DFT results

At the r2SCAN level, MgZn2S2Se(010) [Imm2, No. 44] (11.8 Å thick) shows an ionisation energy of 6.2 eV.

According to PBEsol, Ba3Sc2Bi4(010) [C2/m, No. 12] (9.9 Å thick) has an ionisation energy of 3.5 eV.

At the vdW-DF3-opt1 level, lithium niobate-type MgTiO3(11-20) (7.6 Å thick) shows an ionisation energy of 7.2 eV.

At the HSE12s level, Ag2AlBO4(100) [I-4, No. 82] (12.0 Å thick) shows an ionisation energy of 6.4 eV.

At the HSE06 level, In5PAsSb3(010) [Imm2, No. 44] (6.7 Å thick) shows an ionisation energy of 4.9 eV.

At the TM level, rutile MgF2(001) [P42/mnm, No. 136] (13.8 Å thick) shows an ionisation energy of 7.8 eV.

At the optB86b-vdW level, an atomically thin sheet of Sn3Se3S [P21/m, No. 11] (2L) shows an ionisation energy of 4.9 eV.

According to r2SCAN+D3(BJ)-ATM, SrSiO3(010) [Pna21, No. 33] (11.3 Å thick) has an ionisation energy of 5.7 eV.

At the PBEsol level, nitrogen on the oxygen site (NO) in a sheet of CdSn2O2Br2 (16.7% N doping) shows an ionisation energy of 5.6 eV.

At the r2SCAN+SOC level, BaSrZn2Sn2(11-20) [P-3m1, No. 164] (4.6 Å thick) shows an ionisation energy of 3.2 eV.

At the PBEsol level, a (311) slab of gray tin (Sn) (film thickness: 5.9 Å, termination: H) shows an ionisation energy of 5.0 eV.

At the HSE06 level, the (001) surface of pyrite-type GeN2 [Pa-3] (11.7 Å film) shows an ionisation energy of 5.5 eV.

According to r2SCAN, orthorhombic BeSiN2(010) (5.7 Å thick) has an ionisation energy of 6.8 eV.

According to PBEsol, the (11-20) surface of CaHgBr2 [R-3m] (10.4 Å film) has an ionisation energy of 5.1 eV.

According to mBEEF, InGaAl3Sb5(010) [Imm2, No. 44] (6.6 Å thick) has an ionisation energy of 5.1 eV.

According to r2SCAN, an atomically thin sheet of In3GaTe3Se (remark: doubtful) has an ionisation energy of 5.7 eV.

According to vdW-DF3-opt2, an atomically thin sheet of TiSnPtSe6 [P312, No. 149] (number of layers: 1) has an ionisation energy of 5.8 eV.

At the N12 level, ordered Sr0.5Ca0.5Te2(100) [P4/nbm, No. 125] (10.3 Å thick) shows an ionisation energy of 4.5 eV.

At the HISS level, Y2LuScO6(010) [P21/c, No. 14] (5.5 Å thick) shows an ionisation energy of 7.1 eV.

According to PBEsol, the (11-20) surface of Pb3SnO6 [R-3] (11.9 Å film) (remark: doubtful: this method may have relaxed the cell to another structure than the given one) has an ionisation energy of 5.4 eV.

At the N12-SX level, the (100) surface of Cd4ZnTe5 [I-4] (20.2 Å film) shows an ionisation energy of 5.4 eV.

At the PBEsol level, the (001) surface of BaNCOI [Pnma] (17.7 Å film) shows an ionisation energy of 5.6 eV.

According to PBEsol, ordered Ge0.5Si0.5O2(010) [Cmmm, No. 65] (12.3 Å thick) has an ionisation energy of 7.8 eV.

According to LDA, a neutral sulfur vacancy defect (VS) (site 1 of 2) in a sheet of Mo3S2Se4 (cell size N_atoms = 27) (remark: doubtful) has an ionisation energy of 5.1 eV.

At the HSE12s level, ordered Mg0.25Zn0.75O(010) [Cmcm, No. 63] (7.8 Å thick) shows an ionisation energy of 5.2 eV.

According to r2SCAN, NaO4I(001) [C2/c, No. 15] (5.9 Å thick) has an ionisation energy of 8.7 eV.

At the r2SCAN+rVV10 level, In3AsS3(010) [Cm, No. 8] (6.1 Å thick) shows an ionisation energy of 5.7 eV.

According to HSE06, an atomically thin sheet of BiSeBr (remark: doubtful) has an ionisation energy of 6.7 eV.

At the MS0 level, Ca2MgAsSb(100) [Cmc21, No. 36] (8.8 Å thick) shows an ionisation energy of 3.8 eV.

At the MGGAC level, an atomically thin sheet of SrGe2As2 [R-3m, No. 166] (2L) shows an ionisation energy of 4.4 eV.

At the HSEsol level, the (10-10) surface of RbFeMo2O8 [P-3] (4.9 Å film) (remark: not the ground state) shows an ionisation energy of 8.7 eV.

At the PBEsol level, Ga2Si2O7(110) [C2/m, No. 12] (14.5 Å thick) shows an ionisation energy of 7.9 eV.